- NbV3 in P4/nmm: RPA@r2SCAN (remark: doubtful: it includes the strain energy of another functional's geometry) heat of formation 0.0 eV/atom
- UFe4Al in F-43m: DFT-PBEsol (remark: doubtful) heat of formation -0.1 eV/atom
- Cu2SnBi in P3m1: SevenNet-l3i5 (machine-learned potential) heat of formation 0.1 eV/atom
- HgAl4P4Te in R3m: AM05 (remark: doubtful: it includes the strain energy of another functional's geometry) heat of formation -0.4 eV/atom